{"compound": "cubic Sr2AlIrO6", "space_group": "Fm-3m", "method": "r2SCAN", "N(E_F) with SOC [per eV per atom]": 0.31}
{"compound": "orthorhombic HfTaNb6", "space_group": "Amm2", "method": "r2SCAN", "N(E_F) with SOC [per eV per atom]": 1.35, "spin-orbit-corrected cohesive energy E_coh [eV per atom]": 6.42}